Computed values

formula  space group  system  method  total energy minus that of the P3m1 configuration in which 14% of pairs are unlike [meV/atom]
Mo2S3Te  P-3m1  P3m1 order with 5% unlike pairs  rev-vdW-DF2  5.232